Ba2Mn2OSe2F2 in I4/mmm (no spin) was studied in LDA+U (remark: doubtful: it includes the strain energy of another functional's geometry), where its energy relative to the FM-initialized state equals 2930 meV per Mn atom. MgMn2Se4 in No. 227 (NM calculation) was studied in WC (remark: doubtful: it includes the strain energy of another functional's geometry), where its energy relative to the FM-initialized state equals 691.0 meV per Mn atom. Within PBEsol+U, Mn2Ta2O7 in Fd-3m (no spin) is found to have an energy relative to the FM-initialized state of 4650 meV per Mn atom. Within DFT (LDA), Mn6InSb in No. 187 (antiferromagnetic order between adjacent (0001) planes) (remark: doubtful: it includes the strain energy of another functional's geometry) is found to have an energy relative to the FM-initialized state of -17.09 meV per Mn atom. Within DFT (LDA), C14 ZrMn2 in P63/mmc (no spin) (remark: doubtful: it includes the strain energy of another functional's geometry) is found to have an energy relative to the FM-initialized state of -3.76 meV per Mn atom. Na6MnTe4 in No. 186 (antiferromagnetic order between adjacent (0001) planes) was studied in SCAN (remark: doubtful: it includes the strain energy of another functional's geometry), where its energy relative to the FM-initialized state equals -0.56 meV per Mn atom. Within DFT-r2SCAN, MgMn6Sn6 in P6/mmm (no spin) (remark: doubtful: it includes the strain energy of another functional's geometry) is found to have an energy relative to the FM-initialized state of 1017 meV per Mn atom. Mn6MgInC2 in No. 225 (antiferromagnetic order between adjacent (111) planes) was studied in DFT (LDA) (remark: doubtful: it includes the strain energy of another functional's geometry), where its energy relative to the FM-initialized state equals 41.78 meV per Mn atom. KLaMn2O6 in P4/mmm (spins alternating (001) planes) was studied in DFT-PBE (remark: doubtful: it includes the strain energy of another functional's geometry), where its energy relative to the FM-initialized state equals -93.27 meV per Mn atom. ScMn2AlC in No. 123 (NM calculation) was studied in DFT (LDA) (remark: doubtful: it includes the strain energy of another functional's geometry), where its energy relative to the FM-initialized state equals 22.37 meV per Mn atom. Within DFT-r2SCAN, antiperovskite Mn3PdN in Pm-3m (spins alternating (111) planes) (remark: doubtful: it includes the strain energy of another functional's geometry) is found to have an energy relative to the FM-initialized state of 125.2 meV per Mn atom. MnS2 in No. 205 (NM calculation) was studied in DFT (LDA) (remark: doubtful: it includes the strain energy of another functional's geometry), where its energy relative to the FM-initialized state equals 144.5 meV per Mn atom.